{"formula": "ordered Cd0.8Hg0.2Te", "sg": "Imm2", "case": "+1.5% uniaxial strain along [100]", "xc": "PBEsol", "strain energy E_s [meV/atom]": 0.878, "stress along the uniaxial loading direction (positive for tension) [GPa]": 0.590}